r2SCAN+rVV10 predicts that As32 Cd8 Mg8 Sn15 Tc1 [P-4, no. 81] has a shear modulus μ of 24 GPa and a modulus of elasticity in tension of 64 GPa.

r²SCAN predicts that Pt3 Ta19 Zn8 [Cm, no. 8] has a shear modulus μ of 80 GPa and a modulus of elasticity in tension of 210 GPa.

r²SCAN gives Al1 B1 O4 Rb2 [F-43m, no. 216] a shear modulus μ of 72 GPa and a modulus of elasticity in tension of 182 GPa.

r²SCAN predicts that B4 Ba1 C4 Gd1 [P4/mbm, no. 127] has a shear modulus μ of 104 GPa and a modulus of elasticity in tension of 254 GPa.